Simulation summary

r2SCAN meta-GGA gives TaSi3C4 in P3m1, No. 156 (uniaxial strain ∥ [11-20]: -1.5%) a unit-cell parameter a of 3.133 Å, a lattice parameter c of 21.19 Å, a ρ_calc of 5.827 g/cm^3, a mean distance to the closest neighbouring atom of 1.919 Å, a distance from silicon to the closest atom in its first coordination shell of 1.883 Å and a maximum distance from Si to its first-shell neighbors of 1.915 Å. GGA-PBEsol predicts that titanium chromium carbide (TiCrC2) in R-3m, No. 166 has a unit-cell parameter a of 2.930 Å, a lattice parameter c of 14.43 Å, a ρ_calc of 5.753 g/cm^3, a mean distance to the closest neighbouring atom of 2.057 Å, a distance from titanium to the closest atom in its first coordination shell of 2.113 Å and a maximum distance from Ti to its first-shell neighbors of 2.113 Å. GGA-PBEsol gives SnGe3Si2N8 in Pm, No. 6 (uniaxial strain ∥ [010]: +1.6%) a unit-cell parameter a of 7.943 Å, a unit cell dimension b of 3.122 Å, a lattice parameter c of 8.053 Å, a ρ_calc of 4.822 g/cm^3, a mean distance to the closest neighbouring atom of 1.803 Å and a distance from nitrogen to the closest atom in its first coordination shell of 1.708 Å. GGA-PBEsol predicts that Au4Pb2P3Sb in Cm, No. 8 has a unit-cell parameter a of 11.61 Å, a unit cell dimension b of 3.373 Å, a lattice parameter c of 11.64 Å, a ρ_calc of 10.33 g/cm^3, a mean distance to the closest neighbouring atom of 2.431 Å and an angle between the a and c axes of the conventional cell of 92.32 deg. GGA-PBEsol gives Ag2AsO3F in C2/c, No. 15 (uniaxial strain ∥ [100]: -3%) a unit-cell parameter a of 9.474 Å, a unit cell dimension b of 5.465 Å, a lattice parameter c of 15.28 Å, a ρ_calc of 6.037 g/cm^3, a mean distance to the closest neighbouring atom of 1.880 Å and a distance from silver to the closest atom in its first coordination shell of 2.270 Å. r2SCAN+rVV10 predicts that niobium tungsten molybdenum selenide (NbW2MoSe8) in Pmm2, No. 25 has a unit-cell parameter a of 3.348 Å, a unit cell dimension b of 13.02 Å, a lattice parameter c of 5.799 Å, a ρ_calc of 7.808 g/cm^3 and a mean distance to the closest neighbouring atom of 2.539 Å. PBE+D3(BJ) gives W2Mo2S7Se in Pm, No. 6 (uniaxial strain ∥ [010]: -3%) a unit-cell parameter a of 5.516 Å, a unit cell dimension b of 3.073 Å, a lattice parameter c of 12.25 Å, a ρ_calc of 6.900 g/cm^3, a mean distance to the closest neighbouring atom of 2.399 Å and a distance from tungsten to the closest atom in its first coordination shell of 2.386 Å. GGA-PBE gives HfGeO4 (hafnium germanate) in Cmmm, No. 65 (uniaxial strain ∥ [010]: +0.75%) a unit-cell parameter a of 6.568 Å, a unit cell dimension b of 6.750 Å, a lattice parameter c of 3.069 Å, a ρ_calc of 7.692 g/cm^3, a mean distance to the closest neighbouring atom of 1.961 Å and a distance from germanium to the closest atom in its first coordination shell of 1.918 Å. GGA-PBEsol predicts that scandium indium gallium oxide (ScIn2GaO6) in R3, No. 146 ((0001)-plane biaxial strain: -0.75%) has a unit-cell parameter a of 5.307 Å, a lattice parameter c of 14.28 Å, a ρ_calc of 6.298 g/cm^3, a mean distance to the closest neighbouring atom of 2.037 Å, a distance from scandium to the closest atom in its first coordination shell of 2.070 Å and a maximum distance from Sc to its first-shell neighbors of 2.175 Å. r2SCAN meta-GGA gives PdAuPb4 intermetallic in I422, No. 97 ((001)-plane biaxial strain: +1.2%) a unit-cell parameter a of 7.224 Å, a lattice parameter c of 5.799 Å, a ρ_calc of 12.43 g/cm^3, a mean distance to the closest neighbouring atom of 3.016 Å, a distance from palladium to the closest atom in its first coordination shell of 2.899 Å and a maximum distance from Pd to its first-shell neighbors of 3.075 Å. GGA-PBEsol predicts that In2GaPAs2 in Immm, No. 71 (at a pressure of 2 GPa) has a unit-cell parameter a of 3.825 Å, a unit cell dimension b of 5.476 Å, a lattice parameter c of 11.53 Å, a ρ_calc of 6.600 g/cm^3, a mean distance to the closest neighbouring atom of 2.650 Å and a distance from indium to the closest atom in its first coordination shell of 2.672 Å. GGA-PBE gives Ge2STe in P4/mmm, No. 123 a unit-cell parameter a of 4.068 Å, a lattice parameter c of 5.755 Å, a ρ_calc of 5.317 g/cm^3, a mean distance to the closest neighbouring atom of 2.876 Å, a distance from tellurium to the closest atom in its first coordination shell of 2.876 Å and a maximum distance from Te to its first-shell neighbors of 2.877 Å.